{"formula": "clean Si0.5Ge0.5(001)-2×1", "case": "reaction SiH3CH3(g) → SiH2CH3* + H* (dissociative adsorption) at the two atoms of one dimer (bare Si and bare Si), 2.46 nm² cell", "xc": "rev-vdW-DF2//r²SCAN+rVV10", "remark": "r2SCAN+rVV10 missed its lab check on barriers; one random arrangement of the alloy", "activation energy from the adsorbed state [eV]": 0.33, "ΔE‡ measured from the infinitely separated reactants [eV]": -0.09, "reverse activation barrier E_a(rev) [eV]": 1.89, "overall energy barrier (largest rise from any state to a later one) [eV]": 0.33}
{"formula": "HBr on W(110) bearing a (2×1) half layer of O at threefold sites", "case": "0.88 intact molecules per nm²", "xc": "r²SCAN+rVV10", "remark": "at best metastable, as a reacted form is lower in r2SCAN+rVV10", "Bader net charge on the adsorbed molecule or its fragments [e]": 0.06, "adsorption-induced work function change [eV]": -0.32}
{"formula": "Cl-transfer step from adsorbed Al(CH3)2Cl to the Rh(211) surface, Al(CH3)2Cl* → Al(CH3)2* + Cl*", "xc": "optB88-vdW//rev-vdW-DF2", "remark": "the same calculation in rev-vdW-DF2 missed its lab check; it probably has a faster way to split", "intrinsic activation energy of the surface step, from the adsorbed reactant [eV]": 0.07, "transition-state energy referenced to the vapour-phase reactant [eV]": -2.40}
{"formula": "the gas-phase dissociation Cu(OH)(dmap)⁺ → Cu(OH)⁺ + dmap", "case": "dmap: 1-dimethylamino-2-propoxo", "xc": "ωB97M-V//ωB97X-D3(BJ)", "remark": "not checked against measurements; a ground state's spin is unsure; the ion is at best metastable", "ΔE of dissociation at 0 K [eV]": 4.21}
{"formula": "thermal ALD of molybdenum on Mo(110) with Mo(CO)6 as the precursor, followed by O2 and then CH3OH", "case": "doses: 10 Pa for 2 s then 100 Pa for 10 s then 100 Pa for 10 s, with 5 s purges", "xc": "a mean-field microkinetic model on RPBE//rev-vdW-DF2 (worse than guessing on published processes)", "remark": "this model missed its lab check; the model has no sink for the precursor's carbon, so any that stays limits growth; saturation is unsure, as dense layers rebuild the surface; unlimited, CVD-like growth from an endless supply of gas, with solid Mo2C favoured", "net GPC (Mo, 100 °C) [atoms/nm²]": 480, "net GPC (Mo, 200 °C) [atoms/nm²]": 110000, "net GPC (Mo, 300 °C) [atoms/nm²]": 140000, "net GPC (Mo, 400 °C) [atoms/nm²]": 89000}
{"formula": "CO adsorbed on bare Ge(100), with buckled dimers (p(2×2))", "case": "coverage 0.78 per nm², intact", "xc": "r²SCAN+rVV10", "shortest adsorbate–surface C–Ge distance [Å]": 1.96, "largest C-O bond length change upon adsorption [Å]": 0.011}
{"formula": "borophosphosilicate glass with three B and two P to 14 Si (modelled as Si28B6P4O75)", "case": "reaction P-O + NH3 → P-NH2 + H-O of one molecule with one P-O bond, mean over 3 typical bonds", "xc": "rev-vdW-DF2 on r²SCAN+rVV10 geometries", "remark": "barely checked against measurements; the glass is a bond-switching model; probably about 0.2 eV too low, to judge by coupled cluster on molecules; at some sites a higher saddle may lie on the way; at some sites the H passes by way of another atom; at some sites it includes the molecule's move from another atom, where it may react more easily", "E_TS − E(lowest state of the molecule beside the bond) [eV]": 1.87}
{"formula": "gas-phase reaction TiF(NMe2)3 → Ti(NMe2)3 + F", "xc": "ωB97M-V//PBE0-D3(BJ)", "BDE at 298 K [kJ mol⁻¹]": 603.8, "reaction Gibbs energy, Δ_rG, at T = 298 K and p = 1 bar [kJ mol⁻¹]": 562, "reaction Gibbs energy, Δ_rG, at T = 500 K and p = 1 bar [kJ mol⁻¹]": 534, "reaction Gibbs energy, Δ_rG, at T = 700 K and p = 1 bar [kJ mol⁻¹]": 505}
{"formula": "gas-phase dissociation Se(iPr) → Se + iPr", "xc": "CCSD(T)//ωB97X-D3(BJ)", "remark": "not checked against measurements", "D_0 [eV]": 2.53}
{"formula": "reaction in which HO2⁻ in water oxidizes the silicon–silicon bond of the Si model cluster Si(SiH3)2F-SiH3", "case": "explicit solvation by 3 extra waters, 1 molar etchant, oxidation in more than one elementary step", "xc": "PBE0-D3(BJ)/SMD//B3LYP-D4", "remark": "this method missed its lab check", "Gibbs free energy of the reactant complex relative to the separated reactants at 25 °C [kJ mol⁻¹]": 25.1, "Gibbs free energy of the first intermediate (adduct) relative to the separated reactants at 25 °C [kJ mol⁻¹]": 23.9, "Gibbs energy of the second transition state relative to the separated reactants (Si-O forms and Si-O breaks, 25 °C) [kJ/mol]": 29.3, "Gibbs energy of the second intermediate relative to the separated reactants (with the bond whole, 25 °C) [kJ/mol]": 16.4, "Gibbs energy of the third transition state relative to the separated reactants (Si-O forms and Si-O breaks, 25 °C) [kJ/mol]": 24.4, "ΔG(separated reactants → adduct IM3) at 25 °C [kJ mol⁻¹]": -19.6}
{"formula": "low-density non-crystalline InGaZnO4 (mass density 4.75 g/cm³)", "case": "Ga atom (bonded to 4 O; 3.71 Å from the defect) at an O vacancy holding one H (charge +1; as H on metal; the missing O was bonded to 2 In and 1 Zn; nearest metals In at 2.1 Å, Zn at 2.5 Å, In at 2.6 Å, Zn at 2.9 Å and Zn at 3.7 Å)", "xc": "LAK on r²SCAN geometries", "remark": "such values missed their lab check; a learned potential made the glass", "⁷¹Ga C_Q [MHz]": -18.3}
{"formula": "SiH3Cl* -> SiH2Cl* + H* on IrSi(011) with Si termination, in the b < a < c setting", "xc": "RPBE//rev-vdW-DF2", "remark": "the reactant is unbound in this method, so this means little", "intrinsic activation energy of the surface step, from the adsorbed reactant [eV]": 0.08}
{"formula": "aq. reaction forming GeF(OH)3 plus Ge(OH)4 from HF plus Ge(OH)3(OGe(OH)3)", "case": "non-ionized species at 1 mol·L⁻¹ in pure water, solvent not modeled explicitly", "xc": "r²SCAN-D4/SMD//B3LYP-D4", "remark": "checked against only a few measurements; the continuum hydrates HF too weakly", "ΔG of reaction (25 °C) [kJ mol⁻¹]": -31.4}
{"formula": "amorphous Al2O3 with 7.2 OH per nm²", "case": "reaction O-[C10H23Si]* + MoCl5 → O-MoCl4* + [C10H23Si]Cl at a full inhibitor layer of (dimethylamino)dimethyl(octyl)silane (bound by SiMe2(nOct)(NMe2) + H* → SiC10H23* + C2H7N; 2.7 per nm²), less one molecule per cell,, 1.11 nm² cell, gas at 10 Pa", "xc": "transition-state theory on optB88-vdW//r²SCAN+rVV10", "remark": "not checked against measurements; an unconfirmed saddle; energies may be too low, as the slab itself rearranged; one patch of a glass that a learned potential made; the separated products may be too high; the slab has a lower form; with estimated vibrations", "base-10 logarithm of the per-site net rate in s⁻¹ at 250 °C, assuming no competing reactions": -2.8, "base-10 logarithm of the per-site net rate in s⁻¹ at 400 °C, assuming no competing reactions": -2.5, "base-10 logarithm of the per-site net rate in s⁻¹ at 550 °C, assuming no competing reactions": -2.3}
{"formula": "amorphous indium zinc oxide (1:1 In:Zn) with one O replaced by Cl", "case": "charge +1, as a chloride ion, with Cl bonded to Zn at 2.32 Å, In at 2.67 Å, In at 2.87 Å, In at 2.95 Å", "xc": "r²SCAN", "remark": "a learned potential made the glass", "highest harmonic frequency from a partial Hessian of the defect atoms only [cm^-1]": 248, "q_Bader of that Cl [e]": -0.67}
{"formula": "wurtzite CdSe", "sg": "P63mc", "case": "interstitial Ni", "xc": "HSE06", "remark": "a lower state may be missing; a charge may not be stable; a further charge may be stable; this method missed its lab check", "maximum stable charge state, q_max [e]": 2}
{"formula": "splitting of C2H5* into CH3* and CH2* on the Al3Ti(110) surface with aluminum as the outermost layer", "xc": "harmonic transition-state theory on RPBE//rev-vdW-DF2", "log₁₀ of the forward rate constant k_f (s⁻¹) at 200 °C": -6.3, "log₁₀ of the forward rate constant k_f (s⁻¹) at 300 °C": -3.0, "log₁₀ of the forward rate constant k_f (s⁻¹) at 400 °C": -0.6, "log10 k_b (s⁻¹ per site, unit coverages) at 300 °C": -1.7}
{"formula": "tetragonal tungsten disilicide (WSi2)", "sg": "I4/mmm, No. 139", "case": "slip by 1/2[1-11] on (110), interplanar spacing at the slip plane 2.34 Å, 3% tensile strain normal to the slip plane, work against the constant normal stress included", "xc": "PBEsol on r²SCAN geometries", "remark": "not checked against measurements", "unstable stacking energy, atoms relaxed laterally as well as along the fault normal [mJ/m²]": 1770}
{"formula": "Ga,Nb-codoped polar orthorhombic HfO2 (Pca2₁) with 12.5% Ga and 12.5% Nb on the cation sites", "case": "zero stress, single Hf24Ga4Nb4O64 SQS, single domain, axis 1 ∥ long axis, axis 3 ∥ P (fluorite reference)", "xc": "r²SCAN+rVV10", "remark": "not checked against measurements", "stiffness matrix element C44 [GPa]": 80, "stiffness matrix element C55 [GPa]": 66, "stiffness matrix element C66 [GPa]": 105}
{"formula": "hexagonal gallium nitride", "case": "vacancy–F defect pair (v_Ga–F_N), charge 0, spin 1/2, about C1 symmetry, nucleus: Ga with 4 N at 1.93 to 1.95 Å, 1.93 Å from the atom with the most spin", "xc": "DD-PBE0 on HSE06 geometries", "⁶⁹Ga nuclear quadrupole coupling eQV_zz/h [MHz]": 8.14, "Voronoi spin population of the atom [electrons]": -0.001}
{"formula": "aqueous conversion of [Si(C2H4NO2)2(OH)4]²⁻ (octahedral, singlet, ligand bound by 2 amine N) to [SiO(C2H4NO2)2(OH)2]²⁻ (trigonal bipyramidal, singlet, ligand bound by 2 amine N)", "case": "balanced by liquid water; ligand, in any protonation state: glycinate", "xc": "r²SCAN-D4/SMD//B3LYP-D4 with no outer waters", "remark": "not checked against measurements", "standard-state Gibbs free energy change (25 °C) [kJ mol⁻¹]": 2.3}
{"formula": "gaseous RuCpCl", "case": "name: chloro(cyclopentadienyl)ruthenium", "xc": "B2GP-PLYP-D3(BJ)//ωB97X-D3(BJ)", "remark": "not checked against measurements", "ionisation energy (vertical) [eV]": 7.87, "AIE [eV]": 7.67, "vertical electron affinity [eV]": 0.48}
{"formula": "the gas-phase dissociative ionization e⁻ + GaHCl2 → GaHCl⁺ + Cl + 2 e⁻", "xc": "ωB97M-V//ωB97X-D3(BJ)", "remark": "not checked against measurements", "thermochemical threshold E_th(0 K) [eV]": 11.83}
{"formula": "Al(C2H5)3 adspecies on the Al termination of CuAl2(001) (theta phase)", "xc": "RPBE//rev-vdW-DF2", "remark": "the same calculation in rev-vdW-DF2 missed its lab check", "adsorption energy E_ads (negative = bound) [eV]": -0.02, "formation energy referenced to solid Al and gas-phase CH4 and H2 [eV]": 4.94}
{"formula": "gaseous VCl3(SMe)", "case": "name: trichloro(methanethiolato)vanadium", "xc": "ωB97X-D3(BJ)", "q_Hirshfeld(V) [e]": 0.30, "q_Hirshfeld per Cl atom [e]": -0.12, "Hirshfeld charge on the methanethiolato ligand [e]": 0.06, "net Hirshfeld spin population at the V site": 1.00, "minimum Cl atomic spin population (Hirshfeld)": 0.01, "most positive spin population of an individual chlorine atom from Hirshfeld analysis": 0.04}
{"formula": "gaseous SiF4(NMe3)", "case": "name: tetrafluoro(trimethylamine)silicon", "xc": "binary-encounter-Bethe (BEB) theory on Hartree-Fock orbitals with an ωB97M-V threshold", "remark": "not checked against measurements", "rate coefficient for ionization by electron impact (Maxwell–Boltzmann distribution, k_BT_e = 2 eV) [m³/s]": 7.1e-17, "rate coefficient for ionization by electron impact (Maxwell–Boltzmann distribution, k_BT_e = 3 eV) [m³/s]": 9.1e-16, "rate coefficient for ionization by electron impact (Maxwell–Boltzmann distribution, k_BT_e = 5 eV) [m³/s]": 9.1e-15, "rate coefficient for ionization by electron impact (Maxwell–Boltzmann distribution, k_BT_e = 10 eV) [m³/s]": 6.9e-14}
{"formula": "wurtzite-type AlN with yttrium substituted on 4.17% of the cation sites", "case": "zero stress, one Al46Y2N48 SQS supercell, coherent switching path through the planar layered-hexagonal structure", "xc": "LDA", "spontaneous polarisation along c, taken as half the switched charge [μC/cm²]": 132.5}
{"formula": "polar dissociation of an isolated BCl2(NH3) molecule to BCl(NH3)⁺ and Cl⁻ by electron impact", "xc": "PBE0-D3(BJ)//ωB97X-D3(BJ)", "remark": "not checked against measurements", "thermochemical threshold E_th(0 K) [eV]": 7.42}
{"formula": "amorphous Ta2O5 with 4.7 OH per nm²", "case": "reaction O-[C5H13O2Si]* + MoO2Cl2 → O-MoOCl2(O[C5H13O2Si])* at a full inhibitor layer of trimethoxy(propyl)silane (bound by Si(nPr)(OMe)3 + H* → SiC5H13O2* + CH4O; 1.6 per nm²), 1.27 nm² cell, gas at 10 Pa", "xc": "transition-state theory on HSE06-D3(BJ)//r²SCAN+rVV10", "remark": "not checked against measurements; one patch of a glass that a learned potential made; the product can fall back, so it assumes a further step that takes 1 s; the slab has a lower form; with estimated vibrations", "base-10 logarithm of the per-site net rate in s⁻¹ at 250 °C, assuming no competing reactions": -6.2, "base-10 logarithm of the per-site net rate in s⁻¹ at 400 °C, assuming no competing reactions": -7.8, "base-10 logarithm of the per-site net rate in s⁻¹ at 550 °C, assuming no competing reactions": -8.9}
{"formula": "otherwise hydrogen-saturated 2×1 silicon (001) surface", "case": "band of the wag of SiH2 bonded to two Si (mixed with the bend of SiH bonded to Cl and two Si; one mode per cell) at the reacting site before the step Cl* + H* → HCl(g) (with one atom from each of two neighbouring top atoms that aren't dimerised (SiH-Cl and SiH-H); each site atom also has an outer H), computational cell 2.4 nm² in area", "xc": "r²SCAN+rVV10", "remark": "not checked against measurements; this method's intensities are noisy on Si and Ge, and weak ones by twofold or more", "integrated IR absorption intensity per cell, polarised along the surface normal [km/mol]": 0.1}
{"formula": "H-containing amorphous SiOCN (11 at.% H, simulated as Si40O40N18C10H14)", "case": "reaction Si-C + NH3 → Si-NH2 + H-C of one molecule with one Si-C bond, at one 1.89 Å bond picked for a low transition state, with the attacked Si bonded to 2 O, 1 N and 1 C, and the leaving C to 2 H and 2 Si at angles of 101°, 111° and 118° to the bond", "xc": "r²SCAN+rVV10", "remark": "barely checked against measurements; the glass is a bond-switching model; probably about 0.2 eV too low, to judge by coupled cluster on molecules", "relative TS energy ΔE_TS (w.r.t. the gas-phase reactant and guest-free glass) [eV]": 1.06, "E_TS − E(lowest state of the molecule beside the bond) [eV]": 1.25}
{"formula": "Be_i in a-SiCN:H ([H] = 39 at.%)", "case": "total charge 0, sample mean over the set of cells", "xc": "DD-PBE0 on r²SCAN geometries", "remark": "not checked against measurements; the glass is a bond-switching model; a lower path may be missing", "overall barrier to travel 10 Å from the most stable position [eV]": 3.82}